DFT results

polar orthorhombic (Pca21) ZrO2 with Si on 6.25% of the cation sites, lattice-matched to the polar phase's (001) plane under -2% biaxial strain, own minimum-energy orientation, cation disorder from a single Zr30Si2O64 SQS
functional: r2SCAN+rVV10
mean Bader charge of Si: 3.29 e
mean Bader charge of Zr: 2.69 e
mean Bader charge of O: -1.36 e